DFT results

manganotapiolite (MnTa$_2$O$_6$) by PBE+U -> formation energy -3.10 eV atom⁻¹
TaNbP2 [Pmm2], Pmm2 order with 12% unlike pairs by GGA-PBE -> total energy minus that of the Pmm2 configuration in which 25% of pairs are unlike 0.507 meV/atom
TiFe$_3$O$_6$ [R3], biaxial ε$_∥$ = +2%, (0001) plane by SevenNet-0 (machine-learned potential) -> cell volume per atom 11.0 A^3/atom
Heusler MnRu2Si [Fm-3m], +1.5% biaxial strain in the (001) plane by PET-OMat-S (machine-learned potential) -> cell volume per atom 13.1 A^3/atom
TaHfTe$_4$ [P2/m] by SCAN -> density of states N(E) averaged over approximately E$_F$ ± 0.2 eV 0.478 states/eV per atom
O1-NiO$_2$ [P$\bar{3}$m1], biaxial ε$_∥$ = -1.5%, (0001) plane by PBE+D3(BJ) -> cell volume per atom 9.9 A^3/atom
Sc2MnS4Cl2 [I4/mmm], +1.5% shear strain between [110] and [001] by PW91 -> density of states N(E) averaged over approximately E$_F$ ± 0.2 eV 0.546 states/eV per atom, maximum atom-resolved spin moment 3.260 μB
HfMoNbS$_6$ [P3m1] by PBE+D3(BJ) -> formation energy -1.13 eV atom⁻¹
cubic CsI, biaxial ε$_∥$ = -2.4%, (110) plane by PET-OMAD-S (machine-learned potential) -> E$_{strain}$ 4.467 meV/atom, average of the two in-plane principal stresses (tension taken as positive) -0.695 GPa
Sr$_2$NbZrO$_6$ [P4/mmm] by AM05 -> density of states N(E) averaged over approximately E$_F$ ± 0.2 eV 0.210 states/eV per atom
Hf3CoNiSi3 [Amm2], -1.6% biaxial strain in the (001) plane by GGA-PBE -> calculated bandgap 0.00 eV
CaTl$_2$Si$_2$ [P4mm], biaxial ε$_∥$ = -1%, (110) plane by GGA-PBEsol -> cell volume per atom 28.1 A^3/atom
TiMo [C2/m] by r²SCAN -> smallest separation between any molybdenum atom and another atom 2.559 Å
ZrNb$_3$C$_4$ [R$\bar{3}$m], biaxial ε$_∥$ = +3%, (0001) plane by PET-OMAD-S (machine-learned potential) -> cell volume per atom 11.8 A^3/atom
Ag$_2$In$_2$SSe$_3$ [C2] by DFT-LDA -> cell length a 13.01 Å, b lattice parameter 5.950 Å, unit-cell parameter c 5.903 Å, volumetric mass density 5.804 g/cm^3, mean nearest-neighbour distance 2.504 Å, lattice angle β of the conventional cell 116.5 deg
In$_2$Ga$_4$AlP$_7$ [Imm2] by r²SCAN (remark: doubtful: it includes the strain energy of another functional's geometry) -> formation energy -0.49 eV atom⁻¹
WMoO$_6$ [P2$_1$], uniaxial strain ∥ [010]: -2.25% by SCAN -> calculated bandgap 1.78 eV
TiZr$_2$Ta$_5$Si$_4$ [Cmm2], -3% strain along the [010] axis, no transverse cell relaxation by GGA-PBEsol -> density of states N(E) averaged over approximately E$_F$ ± 0.4 eV 0.573 states/eV per atom, E$_{strain}$ 17.34 meV/atom, longitudinal stress in uniaxial tension (+) or compression (−) -11.69 GPa
Ni$_2$NH [P$\bar{4}$m2] by DFT-LDA -> Fermi-surface average of v$_F$ 1.837 10⁵ m/s
Ru4BiP [P4mm] by PET-OMat-S (machine-learned potential) -> lowest q = 0 optical phonon frequency ν$_{opt}$ (minus sign if imaginary) 61.19 cm^-1
Cs$_2$CoS$_2$ [Ibam] by GGA-PBE -> net magnetization 0.60 μ_B/atom
TaNbV2O10 [Pm] by GGA-PBE (remark: doubtful) -> conduction-band effective mass 1.75 m₀
La$_2$ScAlO$_6$ [P4/mmm], under an applied pressure of 2 GPa by CHGNet 0.3.0 (machine-learned potential) -> cell volume per atom 12.2 A^3/atom
cubic K$_2$SiF$_6$, uniaxial strain ∥ [001]: -0.8% by r2SCAN+D3(BJ) -> conduction-band effective mass 0.57 m₀